Calculated properties

- amorphous multicomponent oxide with In, Ga and Zn cations in a mole ratio of 1:2:1, Ga atom (bonded to 4 O at 1.79 to 1.88 Å), defect-free quenched configuration #5: LAK on r2SCAN geometries (remark: such values missed their lab check; a learned potential made the glass) quadrupole coupling C_Q of ⁷¹Ga -20.9 MHz
- amorphous InGaO_x (In/Ga = 1/2), Ga atom (neighbours O at 1.80, 1.85 and 1.90 Å; H at 1.66 Å; nearest metal Ga at 3.07 Å; 1.66 Å from the defect) at an O vacancy holding one H (charge +1; as H on metal; the missing O was bonded to 1 In and 2 Ga; nearest metals Ga at 1.7 Å, In at 2.2 Å, Ga at 2.4 Å, In at 3.2 Å and Ga at 3.6 Å): HSE06 on r2SCAN geometries (remark: such values missed their lab check; a learned potential made the glass) quadrupole coupling C_Q of ⁷¹Ga -19.4 MHz, field-gradient asymmetry η 0.71